Simulation summary

| Crystal | Method | Elastic stiffness c33 [GPa] | Elastic stiffness c44 [GPa] | Elastic stiffness c66 [GPa] | measured |
|---|---|---|---|---|---|
| AlN | AM05 | 352 | 112 | 122 | C33 389 GPa (wurtzite, 298 K), C44 118 GPa, C66 135 GPa (wurtzite, 300 K) |